DFT results

Crystal; Symmetry; Functional; Result
orthorhombic Y3MgIr3Zn2; Amm2; r²SCAN; "permittivity at 633 nm (ε1) -3.7; permittivity at 633 nm (ε2) 23"
Ti3CuZn12; P4/mmm; r²SCAN; energy of formation -0.2 eV/atom